DFT results

Within r2SCAN on HSE06 geometries, the C<sub>N</sub>–Be<sub>B</sub> center in h-boron nitride (lattice parameters fixed at measured values, defect charge +1, total spin 1/2, approximate point group Cs) is found to have a total net spin on boron atoms of 0.00 electrons, a total net spin on beryllium atoms of 0.03 electrons, a total net spin on carbon atoms of -0.11 electrons and a total net spin on nitrogen atoms of 1.09 electrons.